With PET-OMat-S (machine-learned potential), we obtain for CuCdGaS3 [Cm] an arithmetic mean of the Voigt and Reuss shear moduli of 25.95 GPa, a Young's modulus (Voigt–Reuss–Hill average) of 68.72 GPa, a Poisson's ratio (Voigt–Reuss–Hill average) of 0.324, a longitudinal sound speed in the polycrystalline material of 4.729 km s⁻¹, a polycrystalline shear wave velocity of 2.414 km s⁻¹ and a Debye temperature from elastic constants of 290.7 K.